Computed values

## NiCu in P4/nmm, No. 129, (001) surface plane, 14.1 Å thick film
DFT (PBEsol) results
work function: 4.7 eV

## C₂As₂Te, 2D form
DFT (PBEsol) results
work function: 4.7 eV

## Nb₄Ta₂C₃ in C2/m, No. 12, (100) surface plane, 8.1 Å thick film
r2SCAN meta-GGA results
work function: 3.6 eV

## Co₂GeSi in P2₁, No. 4, (100) surface plane, 9.1 Å thick film
DFT-LDA results
work function: 4.8 eV

## epsilon-iron, (0001) surface plane, 9.5 Å thick film
DFT (PBEsol) results
remark: doubtful
work function: 4.8 eV
measured: Fe (phase not stated): work function = 4.5 eV (value at 0 K)

## TiTaCN in R3m, (11-20) surface, 6.1 Å film
DFT (PBEsol) results
work function: 3.9 eV

## TaGe2, (0001) film, about 9 Å thick, with Al for the outermost Ge
DFT (PBE) results
work function: 4.4 eV

## ditantalum silicide in I4/mcm, No. 140, (101) surface plane, 9.7 Å thick film
DFT (PBEsol) results
work function: 4.1 eV